crystal, space group, theory, remark, formation energy [eV/atom]
BaCaCo2Si2, P4mm, MACE-MPA-0 (machine-learned potential), doubtful: it relaxed to a cell whose proportions differ from the given one's by over 8%, -0.45
Mg2Fe3In, R-3m, PET-OMat-S (machine-learned potential), -, 0.13
Hf6ZrTiAs2, P4/mmm, r²SCAN+D3(BJ), -, 0.09
MoZrN2, P-6m2, r²SCAN+SOC, doubtful: it includes the strain energy of another functional's geometry, -1.00
K2RbAsF6, Fm-3m, DFT-PBEsol, -, -2.46
GaScO3, R3m, DFT (r2SCAN), -, -2.69
TaTiW2, P4_2/mmc, DFT-PBEsol, -, 0.00
HfSnPt2S8, C2/m, PET-OMat-S (machine-learned potential), -, -0.63
W2Ru, I4/mmm, PET-OMAD-S (machine-learned potential), -, 0.23
Sr2HfZrP4, P-1, GAM, doubtful: it includes the strain energy of another functional's geometry, -0.48
C12H14Cl2N2O8, P-1, rVV10, -, -0.15
C12H8AgN5Te3, C2, rMS-RPBEl, doubtful: it includes the strain energy of another functional's geometry, 0.19
SnSi3C2Ge2, P-4m2, PET-MAD-S 1.6 (machine-learned potential), -, 0.14
Pt10FeNi, P2/m, DFT (r2SCAN), not the ground state, -0.07
NbPt2, Fd-3m, DFT (LDA), -, -0.29
Co4In3Sn3, P2/c, PET-OMat-S (machine-learned potential), -, 0.00
Hf5ScRh4, P4/mmm, r²SCAN-L, doubtful: it includes the strain energy of another functional's geometry, -0.64
Pd6Si, P4/mmm, DFT-PBEsol, -, -0.36
Co3AuN, P-4m2, DFT (r2SCAN), not the ground state; doubtful: it includes the strain energy of another functional's geometry, 0.17
Ag3Ru4, R-3m, PET-OMAD-S (machine-learned potential), -, 0.27
Tl4F3Br, Pmmm, SevenNet-l3i5 (machine-learned potential), -, -1.49
MgRuO4, I41/amd, DFT (r2SCAN), -, -1.49
ZrTe3, P4/mmm, DFT (r2SCAN), -, -0.14
Bi4Se3Te3, R-3m, r²SCAN+D3(BJ), -, -0.34
Ba2SrCaTe4, P2/m, WC, -, -1.76
Ni4In2Sn, R-3m, DFT (r2SCAN), doubtful: it includes the strain energy of another functional's geometry, 0.21
Zr3Ga4, Immm, OFR2, doubtful: it includes the strain energy of another functional's geometry, -0.63
BeZnSn2As4, I-4, MS-PBEl, doubtful: it includes the strain energy of another functional's geometry, -0.19
ZrPt2Ga, P4_2/mmc, DFT (r2SCAN), -, -0.83
Sc3Hf2TaIr6, Cmmm, BEEF-vdW, -, -0.89
KNbS3, Amm2, RPA@r²SCAN, doubtful: it includes the strain energy of another functional's geometry, -1.18
CoPt6Sn, P4/mmm, N12, -, -0.22